| crystal | symmetry | system | theory | remark | result |
|---|---|---|---|---|---|
| Al3PAs2 | I-4m2 | neutral vacant aluminum site (next to 4 As), 30 atoms per supercell | DD-RSH-CAM | - | theoretical largest energy gap near the Fermi level 0.983 eV; theoretical HOMO-LUMO gap 0.667 eV; net spin magnetisation per cell 3 Bohr magnetons; largest atomic spin magnetic moment 0.299 Bohr magnetons |
| Zn3Fe3Sc6B2C | C2/m | - | GAM | - | theoretical VBM–CBM gap 0.00 eV |
| HgBi2 | P-3m1 | (10-10) surface, 7.8 Å film | rVV10 | doubtful | mean density of states in a window of roughly ±0.2 eV centred on EF 0.510 states/eV per atom |
| TlHgYMg | F-43m | - | SevenNet-0 (machine-learned potential) | - | polycrystalline longitudinal elastic wave velocity vl 2.689 km/s; S-wave velocity of the polycrystalline material 1.033 km/s; Debye temperature from elastic constants 120.2 K |
| wolframite WNiO4(110) slab | - | film thickness 7.1 Å | HSE06 | not the ground state | electron affinity χ 5.33 eV |
| NiPdGe(10-10) slab | P-62m | film thickness 5.4 Å | PBEsol | - | theoretical VBM–CBM gap 0.00 eV |
| In8Co(10-10) slab | P-62m | film thickness 6.7 Å | r2SCAN | doubtful | mean density of states in a window of roughly ±0.2 eV centred on EF 0.690 states/eV per atom |
| SrPtWO6 | P312 | neutral He interstitial, 27-atom cell, from the pure elements | r2SCAN+D3(BJ)-ATM | - | ΔEf 0.45 eV |